Task: estimate the HSE06 hybrid DFT result for the (110) surface of InN in F-43m (14.1 Å film).
Answer: ionization energy 5.75 eV

Q: What does PBE+D3(BJ) give for a sheet of InGa2Se2S in Cm (1 layer)?
A: The enthalpy of formation is -0.51 eV per atom.

Q: What does DFT (PBEsol) give for a (100)-oriented AgLiSe surface in P2_1 (4.1 Å thick)?
A: The theoretical band gap E_g is 1.32 eV.

Task: estimate the DFT (PBE) result for a (010)-oriented MoWSi4 surface in Cmmm (15.6 Å thick).
Answer: DOS near E_F (about ±0.2 eV) 0.303 states/eV per atom